Calculated properties

Ag2InBSe4 in I-4 / DFT-HSE06 / calculated least direct gap 1.64 eV
MgTa2N3 in P6_3/mcm, no. 193, Ni interstitial defect / the study of a defect (r2SCAN, against HSE06's band edges) / defect's formation energy in mid-gap, under the growth that favours it 7.02 eV / interstitial's formation energy in mid-gap, from its element 7.02 eV
Hf2CN in R-3m / DFT-r2SCAN / density 13.19 g/cm³ / energy above competing phases 9 meV/atom / cohesive energy 7.84 eV/atom / states at Fermi level 0.22 per eV per atom
SiSeS in P2_1/c, no. 14 / r2SCAN+D4 / energy of formation -0.6 eV per atom
Ti3Bi2 in R-3m, no. 166, (0001) face / DFT-r2SCAN / surface energy 0.8 J/m²
AlSiTe3 in P-31m, no. 162, (0001) face / r2SCAN+rVV10 / ionization potential 5.6 eV
In2SbSe in P4/mmm, no. 123 / DFT-r2SCAN / bulk modulus 58 GPa
Ti3B2 in P4/mbm / DFT-PBEsol / density 4.79 g/cm³ / energy above competing phases 87 meV/atom / states at Fermi level 1.17 per eV per atom
KTa2Nb2O6 in P4/mmm, no. 123, (0 0 1) face / DFT-r2SCAN / work function 1.9 eV
rutile-type iridium oxide, (3 1 0) face / r2SCAN+rVV10 / work function 5.8 eV
ordered BeSn0.5Si0.5As2 in I-4, no. 82 / r2SCAN+rVV10 / shear modulus 54 GPa / Young's modulus 130 GPa
LiBeBO3 in P-1, no. 2 / DFT-HSE06 / calculated least direct gap 8.35 eV
Sr3Sn2O7 in Cmcm / a search for surface states (r2SCAN) (remark: the crystal distorts in a learned potential) / calculated semilocal surface band gap 3.03 eV
hexagonal GST-147 in P-3m1, no. 164, non-spin-polarized / r2SCAN+D4 / calculated band gap 0.4 eV [experimental value: GeSb4Te7 (amorphous): optical gap 0.5 eV (film, optical transmission)]
Th3Pd4 in R-3, no. 148, (14-50) face / r2SCAN+rVV10 / work function 3.5 eV
MoRu3 in P-6m2, no. 187, P interstitial defect / DFT-r2SCAN / binding energy of one added P atom -1.87 eV / volume that one added P atom takes up 17.5 Å³ / change of the cell's net moment with one P atom added 0.00 μB